- KCuPO4·H2O in P2_1/c, double counting: following, bands: pbesol, kelvin: 600: PBEsol+DMFT at 600 K, paramagnetic lasting local moment by DMFT 0.87 μB, largest instantaneous local moment along one axis by DMFT 0.94 μB